Calculations on an interstitial F atom paired with Ga-site Ca in gallium mononitride (charge -2, Cs symmetry, local vibrational mode: the 5th highest of 8 found about its light atoms, mostly of atoms other than the defect's F, in a phonon gap) with r²SCAN (remark: further local modes may be missing) yield a mode kinetic energy fraction on N at 2.40 Å from the defect's F of 0.36, a mode kinetic energy fraction on the larger contributor of 2 nearby N atoms of 0.15, a modal KE fraction (nearby N, lower value of 2) of 0.14, a kinetic energy distribution (KED) fraction for the F atom in the defect of 0.08 and a fractional contribution to the mode kinetic energy from a Ca neighbour 2.07 Å away from the F of the defect of 0.07.